Calculated properties

bare monoclinic HfO2(-111), F atom (bonded to 2 Hf of the surface) of the adsorbed product of the step WF6 → WF5* + F*, coverage 0.76 per nm² | r²SCAN on r²SCAN+rVV10 geometries (remark: the product may have lower forms) | F Bader charge (ground state) -0.77 e | net Bader charge of the core-ionized fluorine atom, core-hole charge included -0.02 e | adsorbate's uptake of Bader electrons in response to core ionisation (overstates the charge transfer) 0.20
AlN(10-10) fully covered with Al-OH and N-H groups (one OH per top Al, one H per top N), F atom (in F6W; bonded to W; one of 4 alike) of reacted WF6 (turned into F6OW (with O from the slab, on Al)), coverage 1.08 × 10¹⁴ cm⁻² | r²SCAN on r²SCAN+rVV10 geometries (remark: the surface is metastable, as it has a lower form; other products may be lower) | F Bader charge (ground state) -0.61 e | net Bader charge of the core-ionized fluorine atom, core-hole charge included 0.05 e | adsorbate's uptake of Bader electrons in response to core ionisation (overstates the charge transfer) 0.19 | spread of initial-state F 1s binding-energy shifts over like sites (maximum minus minimum) 0.44 eV
La2O3(0001) (hexagonal phase, clean surface), F atom (in F4S; bonded to S, and to La of the surface; F-S 1.58 Å, F-surface La 3.00 Å) of reacted SF6 (split into F4S (on La) and 2 × F (on La)), coverage 0.83 × 10¹⁴ cm⁻² | r²SCAN on r²SCAN+rVV10 geometries (remark: other products may be lower) | F Bader charge (ground state) -0.67 e